| Compound | Space group | System | Theory | Remark | Result |
|---|---|---|---|---|---|
| LaPt₅Al₂ | No. 139 | - | HSE06 | - | density of states within about 0.2 eV of the Fermi level 0.229 states/eV per atom |
| Ga₃AlAs₂N₂ | No. 156 | - | PBEsol | - | density of states within about 0.2 eV of the Fermi level 0.103 states/eV per atom |
| TiCoCuAl | No. 25 | - | PET-OMat-S (machine-learned potential) | - | shear modulus (Hill average) 34.98 GPa; Young's modulus (Hill average) 96.66 GPa; Poisson's ratio (Hill average) 0.382; longitudinal speed of sound in a polycrystal 5.442 km/s; transverse speed of sound in a polycrystal 2.382 km/s; elastic Debye temperature 338.1 K |
| InSiTe2S | C2 | at 2 GPa | rVV10 | - | volume 27.5 Å³/atom |
| ullmannite-type IrBiS | - | - | HSE06 | - | highest zone-centre vibration of the computed cell 343.5 cm⁻¹ |
| Ti3IrAgIn3 | P-6 | - | LDA | - | theoretical band gap 0.00 eV |
| ZnIn2SnO6 | R3 | - | PBEsol | doubtful | static permittivity 14.4 |
| Y₄GeO₈ | No. 12 | - | r2SCAN+rVV10 | - | volume 13.9 Å³/atom |